Crystal; Case; Theory; Remark; EB(O 1s) − EB(O 1s of O bonded to 2 H in gas-phase H₂O) [eV]
(101)-oriented α-cristobalite SiO₂ with a single-silanol surface concentration of 4.9 × 10¹⁴ cm⁻²; "O atom (in H3HfO3; bonded to H and Hf; accepting an H bond from O; one of 3 alike) of the adsorbed product of the step O-HfCl(OH)2* + H2O → O-Hf(OH)3* + HCl (earlier: HfCl4 binds at O-H and loses Cl as HCl, then H2O replaces the grafted group's Cl with OH, releasing HCl (twice)), at a coverage of 0.61/nm²"; PBEsol ΔSCF on r²SCAN+rVV10 geometries; "not checked against measurements; the product may have lower forms"; -2.14